At the DFT-HSE06 level, Cu2Al2SeS3 [C2] shows a calculated minimum direct band gap of 2.86 eV and a calculated band-gap energy (incl. SOC) of 2.86 eV.
According to r2SCAN+rVV10, Ga<sub>3</sub>Rh(NO<sub>2</sub>)<sub>4</sub>(NO<sub>3</sub>)<sub>16</sub> [P1] has a heat of formation of -0.4 eV atom⁻¹.
At the DFT-r2SCAN level, Hf<sub>3</sub>Mo<sub>2</sub>N<sub>3</sub> [I4/mmm] shows a volume of 13 Å3/atom.
According to DFT-HSE06, Ag<sub>2</sub>SiS<sub>3</sub> [P2<sub>1</sub>/c] has a calculated minimum direct band gap of 2.71 eV and a calculated band-gap energy (incl. SOC) of 2.51 eV.